According to PBEsol, Ba2CaPbTe4 (space group #10) has a vt (polycrystal) of 1.851 km s⁻¹ and a Debye temperature (elastic) of 184.2 K.

According to PET-OMAD-S (machine-learned potential), CaPbMo2O8 (space group I-4) has a vt (polycrystal) of 2.311 km s⁻¹ and a Debye temperature (elastic) of 321.4 K.

According to HSE06, Mn2InB2 (space group #65) has a vt (polycrystal) of 3.414 km s⁻¹ and a Debye temperature (elastic) of 524.8 K.

According to PET-OMat-S (machine-learned potential), Lu3Pd6AgAu2 (space group #12) has a vt (polycrystal) of 1.987 km s⁻¹ and a Debye temperature (elastic) of 255.3 K.